Calculated properties

We ran GGA-PBEsol on the band of the symmetric N-C stretch of CH3 bonded to N (mixed with the rock of CH3 bonded to N; 3 modes per cell) at the reacting site after the step N-H* + Hf(NMe2)4 → N-Hf(NMe2)3* + HNMe2 on β-Si3N4(0001) with 6.0 NH2 and 6.0 NH per nm² (1.5 nm² cell) (remark: not checked against measurements; the product may have lower forms; rough, from few k-points) and found that its infrared intensity per cell, sum of the two in-plane polarizations is 440 km/mol.

When the (Al_La–F_O) defect complex in hexagonal La2O3 (P-3m1) (lowest-energy structure taken separately for each charge) is calculated with HSE (remark: not checked against measurements), the (+/0) defect level above the top of the valence band is 4.71 eV, the rate of change with pressure of ET − EV for the (+1/0) level is 10 meV/GPa and the pressure coefficient of the energy separation from the (+1/0) level up to the CBM is -5 meV/GPa.

We ran B2GP-PLYP-D3(BJ)//ωB97X-D3(BJ) on the gas-phase dissociative ionization e⁻ + Ta(NtBu)(NMe2)2 → Ta(NMe2)2⁺ + NtBu + 2 e⁻ (remark: not checked against measurements; a ground state's spin is unsure) and found that its thermochemical onset at 0 K is 11.87 eV.

We ran B2GP-PLYP-D3(BJ)//ωB97X-D3(BJ) on the gas-phase ion-pair formation e⁻ + SiPhCl3 → SiPhCl2⁺ + Cl⁻ + e⁻ (remark: not checked against measurements) and found that its thermochemical onset at 0 K is 7.91 eV.

When Al/Ta co-substituted Pca2₁ HfO2 (Al on 6.25% of cation sites, Ta on 6.25% of cation sites) ((001) film, εxx = εyy = -2%, single SQS cell (Hf28Al2Ta2O64)) is calculated with r²SCAN (remark: not checked against measurements), the tr(ε^S)/3 (static, relative) is 20.5, the out-of-plane static dielectric constant at fixed strain is 22.0, the orientationally averaged ε∞ is 4.72, the static relative permittivity εr along the long axis a at constant strain is 18.1, the ε22(0), electronic plus ionic, at fixed strain is 21.5 and the κ along the polar axis c (static, fixed strain) is 22.0.

We ran r²SCAN with HSE06 band edges on H_N in 2H-AlN and found that its upper limit of the stable charge-state range is 2 e.

We ran PBE0-D3(BJ)/SMD//B3LYP-D4 with 12 explicit outer waters on the aqueous half-reaction [Pt(OH)4(H2O)2] + 2 H⁺ + 2 e⁻ ⇌ [Pt(OH)2(H2O)2] + 2 H2O (remark: the method's mean absolute error on like measurements is 0.19 V) and found that its standard reduction potential E° versus the standard hydrogen electrode is 0.92 V.

When the reaction O-H* + Ru(EtCp)2 → O-Ru(EtCp)* + EtCpH (Ru(EtCp)2 = bis(ethylcyclopentadienyl)ruthenium) at a full inhibitor layer of butanethiol (bound by BuSH + OH* → C4H9S* + H2O; 2.7 per nm²) on OH-terminated amorphous TiO2 (4.1 OH nm⁻²) (1.46 nm² of surface per supercell) is calculated with HSE06-D3(BJ)//r²SCAN+rVV10 (remark: not checked against measurements; an unconfirmed saddle; one patch of a glass that a learned potential made), the apparent activation energy relative to the separated reactants is 1.75 eV, the barrier height measured from the adsorbed state is 2.68 eV and the TS energy on the inhibited surface relative to that on the uninhibited surface, each at its best site is 1.41 eV.

When F_O in monoclinic ZrO2 (P2_1/c) (charge 0, spin 1/2, on the O site with 3 Zr at a mean 2.09 Å, about C1 symmetry, nucleus: Zr with 6 O at 2.09 to 2.29 Å and 1 F at 2.22 Å, with the most spin) is calculated with DD-PBE0 on HSE06 geometries (remark: hardly checked against measurements for such a metal; much of the isotropic part may be the PAW potential's error; the isotropic part is numerically unsure by about 3 MHz; the orbital term is left out, and may be large; the isotropic part lacks core polarization), the isotropic ⁹¹Zr HFCC is 62.6 MHz.

We ran rev-vdW-DF2//r²SCAN+rVV10 on SiMeCl3 adsorbed on Si0.5Ge0.5(100)-(2×1), with one H on each dimer atom (associative (non-dissociative) adsorption at 0.82 nm⁻²) (remark: not checked against measurements; one random arrangement of the alloy) and found that its Ead (negative values indicate attraction to the surface) is -0.31 eV.

We ran r²SCAN+rVV10 on the NH2 adsorption complex on OH-covered amorphous HfO2, with 6.7 OH groups/nm² (associative (non-dissociative) adsorption at 0.84 nm⁻²) (remark: one small patch, and a learned potential made the glass; at best metastable, as a reacted form is lower in r2SCAN+rVV10) and found that its surface preparation energy (distortion to the adsorption geometry) is 0.17 eV, its E(adsorbate in adsorbed geometry) − E(relaxed free adsorbate) is 0.02 eV, its adsorbate-slab interaction energy, excluding deformation energies is -1.18 eV, its nonlocal correlation contribution to the adsorption energy (dispersion) is -0.17 eV, its adsorption-induced change in zero-point energy is 0.13 eV and its top harmonic vibrational wavenumber of the adsorbate is 3521 cm-1.

When a Ga atom (neighbours O at 1.79, 1.82 and 1.83 Å; nearest metal Ga at 2.87 Å; 2.15 Å from the defect) at an O vacancy holding one H (charge 0; as H on metal; the missing O was bonded to 2 Ga and 1 Zn; nearest metals Zn at 1.6 Å, Ga at 1.9 Å, Ga at 2.2 Å, Zn at 3.3 Å and Zn at 3.6 Å) in amorphous Ga-Zn oxide (Ga:Zn = 2:1) is calculated with HSE06 on r²SCAN geometries (remark: a learned potential made the glass; this form is never the stable one in HSE06), the s-like net spin within the atom's PAW radius is 0.021 electrons, the p-orbital spin population in the atom's PAW sphere is 0.062 electrons and the d-projected spin population within the atomic PAW sphere is 0.020 electrons.

We ran PBE0-D3(BJ)//ωB97X-D3(BJ) on the gas-phase dissociative ionization e⁻ + Ir(C5Me5) → Ir + C5Me5⁺ + 2 e⁻ (remark: not checked against measurements; includes a large, rough spin-orbit shift; a ground state's spin is unsure) and found that its thermochemical onset at 0 K is 9.71 eV.

When an In atom (bonded to 6 O; 3.87 Å from the defect) at interstitial H (charge -1; as a hydroxyl; nearest metals Ga at 2.4 Å, In at 2.4 Å, Zn at 2.6 Å, In at 2.8 Å and In at 3.1 Å) in In-Ga-Zn oxide (amorphous, 10:1:1 metal atomic ratio) is calculated with r²SCAN (remark: not checked against measurements; a learned potential made the glass; metals trap two of the electrons, and in HSE06 such forms are almost never as stable as charge +1; includes a lasting rearrangement of the glass; without the cell's charged background, about 0.2 eV higher per unit of positive charge; with the core hole its sign may differ), the initial-state In 1s core-level shift (CLS) from the mean In binding energy in the defect-free film is -0.03 eV and the initial-state In 1s core-level shift (CLS) from the same atom's binding energy in the pristine structure is 0.03 eV.

We ran optB88-vdW//rev-vdW-DF2 on the reaction SiCl* + H* → HCl* + Si* on Ru/Si-terminated CsCl-type RuSi(110) (remark: not checked against measurements) and found that its ΔrE for separately adsorbed species is 1.44 eV.

We ran PBE0-D3(BJ)//ωB97X-D3(BJ) on the gas-phase dissociative ionization e⁻ + Al(MeCp)Me → AlMe⁺ + MeCp + 2 e⁻ (remark: not checked against measurements) and found that its thermochemical onset at 0 K is 9.71 eV.

We ran HSE on the (V_Si–V_Si) defect complex in diamond cubic Si (Fd-3m) (charge -1, spin 1/2, about Cs symmetry, nucleus: Si with 3 Si at 2.36 to 2.40 Å, 3.58 Å from the atom with the most spin, mean of 2 alike) (remark: the ground state is unsure; may not be the lowest state of this charge; may be spin-contaminated; not the lowest state that a search found; the isotropic part lacks core polarization) and found that its isotropic HFCC of ²⁹Si is -389 MHz and its ²⁹Si anisotropic hyperfine parameter b (with A∥ = a + 2b) is -20.4 MHz.

We ran rev-vdW-DF2//r²SCAN+rVV10 on pyridine adsorbed on fluorinated bixbyite In2O3(111), with 3.4 bridging F per nm² (associative (non-dissociative) adsorption at 0.56 nm⁻²) (remark: not checked against measurements) and found that its Ead (negative values indicate attraction to the surface) is -1.26 eV.

When oxygen vacancy in amorphous In–Zn–O (In:Zn = 2:1) (model 7 (168 atoms/cell)) is calculated with HSE06 + transition-state theory with r²SCAN prefactors (remark: a learned potential made the glass; not checked against measurements; corrected for the glass's own relaxation), the Ea of defect diffusion in charge state +2, 100–400 °C is 1.18 eV and the log10 of the Arrhenius prefactor of the diffusivity in cm²/s for charge +2 between 100 and 400 °C is -1.9.

When the (As_N–V_Ga) defect complex in wurtzite GaN (charge -2, spin 1/2, about Cs symmetry, nucleus: N with 3 Ga at 1.87 to 1.88 Å, 2.77 Å from the atom with the most spin, mean of 3 alike) is calculated with HSE, the ¹⁴N isotropic hyperfine coupling constant is 22.3 MHz, the axial part b of the ¹⁴N hyperfine interaction (A∥ = a_iso + 2b) is 5.89 MHz, the e²Qq/h (¹⁴N) is -1.62 MHz, the EFG asymmetry parameter η is 0.11, the spin-up minus spin-down electron count in the atom's Voronoi cell is 0.117 electrons and the spin-up minus spin-down s occupation in the atom's PAW sphere is 0.009 electrons.

When an Y_Zr–V_O pair at the 180° domain wall lying in the (010) plane of the polar o-phase (Pca2₁) of ZrO2 (opposite sign of tetragonal distortion in the two domains, no polar-layer offset, local Pbca structure, defect of charge +1 at fractional coordinates (0, 0, 0) and (-0.25, -0.25, 0.25) of the paraelectric parent, 3-coordinated oxygen site, wall area 54 Å² per defect) is calculated with r²SCAN+rVV10 (remark: not checked against measurements; uncorrected for its images' field, which can attract the wall; the defect changes its form as the wall passes), the energy difference between the two domains (absolute value) is 0.001 eV.

We ran LAK on r²SCAN geometries on an O atom (bonded to 2 In, 1 Ga and 1 Zn; 2.86 Å from the defect) at interstitial H (charge +1; as a hydroxyl; nearest metals In at 2.5 Å, In at 2.7 Å, Ga at 2.7 Å, Ga at 2.9 Å and In at 3.1 Å) in glassy InGaZnO4 (remark: such values missed their lab check; a learned potential made the glass) and found that its ¹⁷O quadrupolar coupling constant C_Q is 2.40 MHz.

When TaBr4* dissociation to TaBr3* + Br* over ε-TaN(10-11) with N termination is calculated with harmonic transition-state theory on rev-vdW-DF2 (remark: this method missed its lab check on barriers), the log10 of the forward rate constant in s⁻¹ at 200 °C is 10.5, the log10 of the forward rate constant in s⁻¹ at 300 °C is 10.9, the log10 of the forward rate constant in s⁻¹ at 400 °C is 11.1 and the log10 of the reverse rate constant in s⁻¹ at 300 °C, per site at unit coverages is 4.0.

When Pd_W substitutional defect in amorphous W2N (avg. over sites) is calculated with PBEsol on r²SCAN geometries (remark: not checked against measurements; a learned potential made the glass; sites were chosen for an easy hop of the host's atom), the Eb(solute–V_W), neighbouring pair, positive for attraction is 0.00 eV.

We ran r²SCAN+rVV10 on defect-pyrochlore-structured SrSnO3 (fully relaxed) (remark: not checked against measurements; the defect-pyrochlore cell's phonons weren't tested) and found that its total energy referenced to the perovskite polymorph is 1445.7 meV per formula unit.

We ran r²SCAN+rVV10 on the reaction H(g) + CH3* → CH4(g) (abstraction by a radical) at a surface C atom on H-terminated 4H-SiC(000-1) (except at the reaction site) (H adsorbed on a neighboring C atom, simulation cell of 0.98 nm²) and found that its saddle-point distance R(H···C) of the bond formed in the reaction is 1.50 Å, its C-C distance at the transition state (a bond that the reaction breaks) is 1.90 Å and its transition-state ν_imag (lower bound) is 1278 cm-1.

When Ta(NMe2)5 adsorbed on bare Ru(0001) (associative (non-dissociative) adsorption at 0.99 nm⁻²) is calculated with r²SCAN+rVV10 (remark: at best metastable, as a reacted form is lower in r2SCAN+rVV10), the net QTAIM charge of the adsorbate is -0.25 e and the ΔΦ_ads is -1.90 eV.

We ran r²SCAN on F interstitial in 4:2:3 (In:Ga:Zn) amorphous In-Ga-Zn oxide (-1 charge state, F as fluoride coordinated to Ga (2.14 Å) and In (2.16 Å)) (remark: a learned potential made the glass) and found that its highest harmonic frequency from a partial Hessian of the defect atoms only is 355 cm-1 and its Bader charge on that F atom is -0.81 e.

When a Si dangling bond (backed by two Si and one O) near the interface of HfO2/SiO2 on Si(001) (0.6 Å into the Si from interface 1, the upper (001) face of Si against SiO2, total charge 0, reaction: Si-Cl + H2O → Si-OH + HCl) is calculated with r²SCAN+rVV10 (remark: one path at one site in one model; the bonds that change differ from those named; not checked against measurements), the initial-state energy relative to the isolated neutral passivated site and gas-phase H2O is 1.45 eV, the ΔETS relative to a lone neutral passivated DB and H2O gas is 1.95 eV and the energy of the final configuration relative to an isolated uncharged passivated centre and one H2O molecule in vacuum is -1.20 eV.

When the first transition state in the aqueous cleavage of the Si-O bond of Si(OSi(OH)3)2F-OSi(OH)3 (a cluster model of SiO2) by F⁻ (3 further explicit waters, etchant at 1 mol/L, associative path; at this point: Si-F forms) is calculated with ωB97M-V/SMD//B3LYP-D4, the bond order (Wiberg) of the Si–O linkage to the departing fragment is 0.70, the IAO charge on the central Si atom is 1.97 e, the charge of the departing O atom in the intrinsic atomic orbital basis is -1.01 e and the WBI of the forming Si–F bond is 0.26.

When interstitial Co in alpha-Ga2O3 (R-3c) is calculated with HSE, the shortest Co–O separation, defect charge +4 is 1.84 Å, the shortest Co–O separation, defect charge +3 is 1.90 Å, the shortest Co–O separation, defect charge +2 is 2.03 Å and the shortest Co–O separation, defect charge +1 is 2.10 Å.

We ran r²SCAN on Si3Ge (space group P-4m2) with 4.17% of the Si atoms replaced by In (1.5×10²¹ cm⁻³) (ordered alloy, periodic array of neutral dopants, site beside 2 Si and 2 Ge, at the undoped r2SCAN lattice, site symmetry mm2) (remark: not checked against measurements; another form is close in energy, and other methods may prefer it) and found that its Δ(EV − EF) due to SOC for the undoped host with rigid bands at the same hole concentration p is 0.037 eV.